Calculated properties

RPBE run on Ni, interstitial fluorine atom, at the global minimum of its migration energy profile finished: solute local moment = 0.1 μB, defect-induced magnetic moment change ΔM = 0.4 μB
PBEsol run on fcc Co, vanadium on a lattice site finished: solute local moment = -0.9 μB, defect-induced magnetic moment change ΔM = -5.7 μB
r2SCAN run on Ag, ruthenium–vacancy complex (Ru_Ag–V_Ag), at the global minimum of its migration energy profile finished: solute local moment = 1.7 μB, defect-induced magnetic moment change ΔM = 1.7 μB
RPBE run on Al, manganese on a lattice site finished: solute local moment = 2.6 μB, defect-induced magnetic moment change ΔM = 2.5 μB